Computed values

* La7ScTa8O8N16 in P1, (001) surface: r2SCAN surface energy 1.53 J/m²